MS0 predicts that tetragonal InLa2CaS (space group P4/mmm, no. 123) has a formation energy per atom of -1.00 eV per atom. MS2 gives tetragonal ZnRh3W2 (space group P4/mmm, no. 123) a formation energy per atom of -0.28 eV per atom. r2SCAN meta-GGA predicts that GaAlIn2As4 (space group P2/m) has a formation energy per atom of -0.09 eV per atom. PET-OMat-S+D3(BJ) (machine-learned potential) predicts that monoclinic VMgI3Br (space group C2/m, no. 12) has a formation energy per atom of -1.13 eV per atom.